Relaxed structures from a DFT study of the gas-phase oxidative addition Ru(cymene) + HF → RuH(cymene)F; cymene: p-cymene

They can include metastable forms and fragments. Learned potentials proposed many of the starting structures.

A free molecule (10 C, 1 F, 15 H and 1 Ru atoms, singlet), relaxed in ωB97X-D3(BJ):
27
pbc="F F F"
Ru -0.496 0.535 1.47
C -1.273 -2.487 2.552
H -2.348 -2.293 2.665
H -0.786 -2.293 3.518
H -1.133 -3.551 2.301
C -0.682 -1.617 1.477
C -1.468 -1.076 0.435
H -2.545 -1.248 0.419
C -0.889 -0.14 -0.472
H -1.547 0.37 -1.179
C 0.538 0.08 -0.549
C 1.119 1.013 -1.593
H 2.196 1.097 -1.374
C 0.961 0.416 -2.997
H -0.104 0.313 -3.266
H 1.432 1.069 -3.748
H 1.426 -0.58 -3.066
C 0.51 2.418 -1.493
H 1.014 3.099 -2.197
H -0.561 2.409 -1.754
H 0.606 2.819 -0.473
C 1.315 -0.469 0.464
H 2.376 -0.22 0.533
C 0.683 -1.195 1.538
H 1.284 -1.495 2.4
F 0.102 2.315 1.911
H -1.73 0.711 2.476
